Simulation summary

With transition-state theory on optB88-vdW//r2SCAN+rVV10, we obtain for the reaction O-H* + HfCp2Me2 → O-Hf(C5H5)2Me* + CH4 (HfCp2Me2 = bis(cyclopentadienyl)dimethylhafnium) at a full inhibitor layer of trimethoxy(propyl)silane (bound by Si(nPr)(OMe)3 + H* → SiC5H13O2* + CH4O; 2.5 per nm²) on amorphous HfO2 with 6.7 OH per nm² (1.19 nm² cell, gas at 10 Pa) (remark: not checked against measurements; from a constrained structure, not a true saddle; one patch of a glass that a learned potential made; the final products' energy is unknown; with estimated vibrations) a base-10 logarithm of the per-site net rate in s⁻¹ at 150 °C, assuming no competing reactions of -39.0, a base-10 logarithm of the per-site net rate in s⁻¹ at 250 °C, assuming no competing reactions of -32.1 and a base-10 logarithm of the per-site net rate in s⁻¹ at 350 °C, assuming no competing reactions of -27.3.

Calculations on the gas-phase EI fragmentation BiI2 + e⁻ → [BiI]⁺ + I + 2e⁻ with r2SCAN-D4//ωB97X-D3(BJ) (remark: not checked against measurements) yield a thermodynamic threshold energy at 0 K of 9.61 eV.

With HISS, we obtain for a substitutional gold dopant in silicon (M_tot = 1 μ_B at q = 0, M_tot = 0 μ_B at q = -1) (remark: the spin is unsure; a lower electronic state was found; such values missed their lab check) a vertical photoluminescence energy for electron capture at charge 0 of 0.51 eV, an E_abs for electron photoemission to the conduction band from q = -1 (vertical) of 0.81 eV, a vertical emission energy for recombination of a valence band hole with the defect in charge state -1 of 0.61 eV and an E_abs for hole photoemission to the valence band from q = 0 (vertical) of 0.91 eV.

Calculations on AlN in the wurtzite structure ((0001) thin film under -3% biaxial strain) with r2SCAN+rVV10 (remark: not checked against measurements) yield a static dielectric constant perpendicular to c at fixed strain of 7.34 and a static relative permittivity εr along c at constant strain of 8.66.

With ωB97M-V//ωB97X-D3(BJ), we obtain for the dissociative (e,2e) reaction of gas-phase ReOCl3 leading to neutral ReCl3 and the O⁺ ion (remark: not checked against measurements) a thermodynamic threshold energy at 0 K of 19.93 eV.

Calculations on a slab model of the monoclinic ZrO2 (100) surface (P21/c, free-standing, 6 cation layers) (with 4 adsorbed H2O per face in a 28 Å² surface unit cell) with PBEsol on r2SCAN+rVV10 geometries (remark: not checked against measurements) yield an energy measured from the monoclinic (P21/c) bulk and a reservoir of free H2O at 0 K of -283.1 meV per cation.

With r2SCAN meta-GGA, we obtain for an O atom (bonded to 1 In and 3 Zn; 3.36 Å from the defect) at an O vacancy (charge 0; the missing O was bonded to 1 In and 3 Zn; nearest metals Zn at 1.7 Å, Zn at 1.8 Å, In at 2.0 Å, Zn at 2.4 Å and In at 3.3 Å) in amorphous In-Zn oxide (In:Zn = 1:3) (remark: not checked against measurements; a learned potential made the glass; with the core hole its sign may differ) an initial-state ΔBE(O 1s) vs. the O mean in the defect-free film of 0.48 eV and a defect-induced initial-state shift in the O 1s binding energy of the same atom of 0.18 eV.

Calculations on the gas-phase DEA channel Ir(CO)2 + e⁻ → Ir(CO)⁻ + CO with CCSD(T)//ωB97X-D3(BJ) (remark: not checked against measurements; includes a large, rough spin-orbit shift) yield a thermodynamic threshold energy at 0 K of 0.48 eV.

With ωB97M-V/SMD//B3LYP-D4 with 12 explicit outer waters, we obtain for aqueous [HfF(OH)5]²⁻ (octahedral, singlet) a total charge on the outer waters from IAO population analysis of -0.76 e.

With rev-vdW-DF2//r2SCAN+rVV10, we obtain for the reaction Ru(EtCp)2 → C14H17Ru* + H* (by C-H scission; Ru(EtCp)2 = bis(ethylcyclopentadienyl)ruthenium) at a full inhibitor layer of (dimethylamino)trimethylsilane (bound by SiMe3(NMe2) → SiC5H14N* + ½ H2; 2.0 per nm²), less one molecule per cell, on bare Mo(110) (1.54 nm² cell) (remark: not checked against measurements) an adsorbed-product state energy with respect to the isolated reactants of -2.43 eV.

With TASK, we obtain for a Si dangling bond (backed by three Si) near the interface of HfO2/nitrided SiO2 on Si(001) (d = 0.5 Å into Si, interface 4: lower Si(001)/SiO2) (remark: one site in one model; the same calculation in HSE06 failed its lab check) an effective U for charge state 0 of 0.87 eV.

With PBEsol ΔSCF on r2SCAN+rVV10 geometries, we obtain for a Cl atom (in C3H8ClOSi; bonded to Si; accepting an H bond from O) of the adsorbed product of the step O-Si(nPr)Cl2* + H2O → O-Si(nPr)Cl(OH)* + HCl (earlier: Si(nPr)Cl3 binds at O-H and loses Cl as HCl) on non-crystalline SiO2 carrying 4.1 OH per nm² of surface (coverage 0.69 × 10¹⁴ cm⁻²) (remark: its lab check passed, but had no case like this; one small patch, and a learned potential made the glass; the surface is metastable, as it has a lower form; the product may have lower forms) a BE(Cl 2p3/2) relative to E_vac of the surface prior to adsorption (single-line experimental calibration) of 205.52 eV.

Calculations on the reaction SiH2Cl* → SiHCl* + H* (decomposition of an adsorbed fragment; the group's H moves to a surface Si atom that is three or more bonds from its site, and its Si atom bonds to a surface Si atom that is two bonds from its site) at the two atoms of one dimer (Si-SiH2Cl and Si-Cl) on otherwise clean Si(001)-2×1 with one P atom in the nearest top site of the same kind that isn't bonded to the site (periodic surface cell, 2.36 nm²) with HSE06-D3(BJ)//r2SCAN+rVV10 (remark: not checked against measurements; a bare dimer is flat rather than buckled in some state) yield an energy of reaction of -0.59 eV and a reaction energy for forming the product at the most favorable site found of -0.91 eV.

Calculations on a Zn atom (bonded to 4 O; 2.90 Å from the defect) at interstitial H (charge -1; as a hydroxyl; nearest metals In at 2.5 Å, Ga at 2.6 Å, In at 2.8 Å, In at 2.8 Å and Zn at 2.9 Å) in low-density a-InGaZnO4 (ρ = 5.53 g/cm³) with r2SCAN meta-GGA (remark: such values missed their lab check; a learned potential made the glass; it may ionize in a larger cell; metals trap two of the electrons, and in HSE06 such forms are almost never as stable as charge +1) yield a C_Q (e²qQ/h) of ⁶⁷Zn of 28.2 MHz and an asymmetry parameter η of the electric field gradient tensor of 0.16.

Calculations on the reaction [C11H19O2]* + Hf(NMe2)4 → NMe2* + [C11H19O2]Hf(NMe2)3 (Hf(NMe2)4 = tetrakis(dimethylamido)hafnium) at a full inhibitor layer of 2,2,6,6-tetramethyl-3,5-heptanedione (enol) (bound by Hthd + NH2* → C11H19O2* + NH3; 1.7 per nm²), less one molecule per cell, on amorphous Si3N4 with 4.3 NH2 and 4.3 NH per nm² (1.16 nm² cell, gas at 10 Pa) with transition-state theory on optB88-vdW//r2SCAN+rVV10 (remark: not checked against measurements; from a constrained structure, not a true saddle; its edge-sharing tetrahedra may be unusually reactive; one patch of a glass that a learned potential made; other bonds change too; the final products' energy is unknown; the reference layer relaxed to a lower form; the slab has a lower form; with estimated vibrations) yield a base-10 logarithm of the per-site net rate in s⁻¹ at 150 °C, assuming no competing reactions of -53.0, a base-10 logarithm of the per-site net rate in s⁻¹ at 250 °C, assuming no competing reactions of -44.2 and a base-10 logarithm of the per-site net rate in s⁻¹ at 350 °C, assuming no competing reactions of -38.3.

With HSE06 (partly with r2SCAN force constants) + T-matrix and Boltzmann transport, we obtain for bismuth substituting for silicon in 4H-silicon carbide (4H, hexagonal silicon site, +1 charge state, defect density 1e20 cm⁻³, electron-phonon scattering neglected) (remark: the same calculation in r2SCAN missed its lab check on dopants that give free carriers; the defect's scattering is probably a little low; from a small supercell, whose images affect the defect strongly) an average phonon-defect scattering rate at 2 THz due to force-constant changes only of 0.034 ns⁻¹, an average phonon-defect scattering rate at 3 THz due to force-constant changes only of 0.22 ns⁻¹, an average phonon-defect scattering rate at 4 THz due to force-constant changes only of 0.94 ns⁻¹, an average phonon-defect scattering rate at 6 THz due to force-constant changes only of 10 ns⁻¹, an average phonon-defect scattering rate at 8 THz due to force-constant changes only of 82 ns⁻¹ and an average phonon-defect scattering rate at 12 THz due to force-constant changes only of 32 ns⁻¹.

With ωB97X-D3(BJ), we obtain for gaseous HfCl3(OMe) (name: trichloro(methoxo)hafnium) a Hf(center)–Cl(ligand) distance of 2.340 angstrom, a distance between Hf and O of 1.873 angstrom, a Cl–Hf–Cl angle of 110 °, a smallest angle subtended at hafnium by its chlorine and oxygen neighbours of 108 ° and a max. bond angle Cl-Hf-O of 109 °.

With RPBE//rev-vdW-DF2, we obtain for the decomposition of CHCHCHCHCH* to CHCHCHCH* + CH* on the Si-terminated (10-11) facet of hexagonal-phase MoSi2 a forward barrier Ea,fwd, referenced to the adsorbed reactant of 1.15 eV.

Calculations on the reactant complex of the gas-phase oxidative addition Ir(MeCp) + CH3CH2I → Ir(C2H5)(MeCp)I (S = 1) with PW6B95-D3(BJ)//ωB97X-D3(BJ) (remark: not checked against measurements; strong spin-orbit coupling is left out) yield a H − H(separated reactants) at 298 K of -142.8 kJ/mol.

Calculations on gaseous SiMe2I (name: iododimethylsilicon) with ωB97X-D3(BJ) yield a Si(center)–C(ligand) distance of 1.874 angstrom, a distance between Si and I of 2.437 angstrom, a C–Si–C angle of 111 ° and a carbon–silicon–iodine angle of 108 °.

Calculations on AuCu3-type YIn3 [Pm-3m] ((001)-oriented single crystal, current direction [100], completely diffuse boundary scattering at the surfaces) with r2SCAN + a Boltzmann size-effect model (remark: not checked against measurements; its bulk resistivity comes from a calculation that missed its lab check) yield a resistivity of a 5 nm wide square wire at 295 K of 37.1 μΩ-cm, a resistivity of a 10 nm wide square wire at 295 K of 25.2 μΩ-cm and a resistivity of a 20 nm wide square wire at 295 K of 19.0 μΩ-cm.

With r2SCAN ΔSCF on r2SCAN+rVV10 geometries, we obtain for a Mo atom (in Cl3MoO; bonded to O and 3 Cl, and to O and Ru of the surface) of reacted MoOCl4 (split into Cl3MoO (on O and Ru) and Cl (on Ru)) on Ru(0001), with a quarter layer of O in hcp hollows (2×2) (coverage 0.99 per nm²) (remark: not checked against measurements; other products may be lower; less sure for a transition metal in a compound) a Mo 3d5/2 core-level shift relative to Mo bonded to O and 4 Cl in gas-phase MoOCl4, with the work function of the adsorbate-free surface added of -5.56 eV, an initial-state part of the Mo 3d5/2 shift (relative to Mo bonded to O and 4 Cl in gaseous MoOCl4, after adding the adsorbate-free surface's work function) of -2.24 eV and a final-state (screening) part of the Mo 3d5/2 shift (relative to Mo bonded to O and 4 Cl in gaseous MoOCl4, after adding the adsorbate-free surface's work function) of -3.32 eV.

With HSE06 hybrid DFT, we obtain for interstitial H near the interface of amorphous HfO2 on amorphous In2O3 (0.5 Å into the amorphous HfO2 from interface 2, bonded to 1 O at charge +1, bonded to 2 In at charge -1) (remark: one site in one model; one charge is only metastable; its depth differs with its charge; this method missed its lab check; includes rebonding) a ΔQ (+1/-1) of 16.5 amu^½ Å.

With B2GP-PLYP-D3(BJ)//ωB97X-D3(BJ), we obtain for the gas-phase dissociation Sn(OH) → Sn + OH (remark: not checked against measurements; an atom's spin-orbit lowering may be too small) a bond dissociation energy at 0 K of 3.73 eV.

Calculations on the etch step (*Ge)2(*SiH)GeH + F(g) → (*Ge)2(*SiH)Ge• + HF(g) (F• taking H) on hydrogen-passivated Si0.5Ge0.5(100)-2×1 surface with a single H bonded to every dimer atom (supercell cross-section 1.22 nm²) with RPBE//r2SCAN+rVV10 (remark: not checked against measurements; one random arrangement of the alloy) yield a reaction energy ΔEr (free reactants → free products) of -2.97 eV, an energy of reaction from infinitely separated reactants to surface-bound products prior to desorption of -2.95 eV and an E_des of the gaseous product of -0.02 eV.

With r2SCAN meta-GGA, we obtain for a freestanding [100]-oriented nanowire, 1.27 nm in diameter, of cubic tungsten [Im-3m] (25-atom repeat unit) (remark: this method missed its lab check on elements' work functions) a work function of 4.24 eV.

With r2SCAN+rVV10, we obtain for the reaction Si-CH3 + H2O → Si-OH + CH4 of one molecule with one Si-CH3 bond in a-SiCN:H with 39 at.% H (modeled as Si36N22C28H54) (at one 1.87 Å bond picked for a low transition state, with the attacked Si bonded to 2 N and 2 C, and the leaving C to 3 H and 1 Si at angles of 109°, 110° and 114° to the bond, before the molecule comes) (remark: the glass is a bond-switching model) a Bader charge on the attacked Si atom of 2.90 e and a Bader charge on the leaving C atom of -0.70 e.

With PBE0-D3(BJ), we obtain for the gas-phase reaction Ni(CO)3(py) → Ni(CO)2(py) + CO (py: pyridine) a Ni-C bond length to the leaving ligand in the reactant of 1.782 angstrom, a summed Wiberg-Mayer bond order to the departing ligand of 0.70, a relaxed force constant of the dissociating bond of 243 N/m, an atoms-in-molecules (AIM) charge on the leaving ligand in the reactant of -0.20 e and a vertical bond dissociation energy, electronic energy only of 176 kJ/mol.

Calculations on ruthenium substituting for indium in bixbyite indium(III) oxide [Ia-3] (charge +2, spin 3/2, on the In site with 6 O at a mean 2.18 Å, about S6 symmetry, nucleus: In with 6 O at 2.11 to 2.24 Å, 3.85 Å from the atom with the most spin, mean of 6 alike) with HSE06 hybrid DFT yield a ¹¹⁵In nuclear quadrupole coupling constant of -140 MHz, a ηQ of 0.30, a local spin population from Voronoi analysis of 0.001 electrons, a spin-up minus spin-down p occupation in the atom's PAW sphere of 0.001 electrons and an integrated d spin density inside the atomic PAW sphere of 0.001 electrons.

With HSE06 hybrid DFT, we obtain for a phosphorus–fluorine defect pair (P_{N}–F_{i}) in gallium(III) nitride (charge 0, spin 1/2, about Cs symmetry, nucleus: Ga with 3 N at 1.92 to 1.95 Å, 1 F at 2.11 Å and 1 P at 2.35 Å, 2.35 Å from the atom with the most spin) (remark: this charge is never the stable one; the isotropic part lacks core polarization) a principal value of A(⁶⁹Ga) closest to zero of 0.71 MHz, a middle principal value of A(⁶⁹Ga) by magnitude of -2.17 MHz and a largest-magnitude principal value of the ⁶⁹Ga hyperfine tensor of 63.7 MHz.

With TASK on r2SCAN+rVV10 geometries, we obtain for a shorted capacitor of wurtzite Al0.67Sc0.33N (0001) between Al(111) electrodes (8 cation planes thick, ordered alloy with zigzag chains of the rarer cation, fcc Al strained to fit the film, abrupt single-domain model, with 1 N added for each outermost cation at its top interface) (remark: not checked against measurements; an electrode reconstructed; a band edge is near the Fermi level in r2SCAN+rVV10, so carriers may spill into the film) an interface-averaged electron Schottky barrier in the up-polarized state minus that in the down-polarized state of -1.05 eV.

Calculations on the elementary step Ir(CO)* → Ir* + CO* on the Al/Ir-terminated IrAl(110) slab with harmonic transition-state theory on RPBE//rev-vdW-DF2 yield a log10 of the rate constant of the forward reaction in s⁻¹ at 200 °C of 3.6, a log10 of the rate constant of the forward reaction in s⁻¹ at 300 °C of 5.1, a log10 of the rate constant of the forward reaction in s⁻¹ at 400 °C of 6.2 and a log10 of the backward rate constant in site⁻¹ s⁻¹ at 300 °C and unit coverages of 7.1.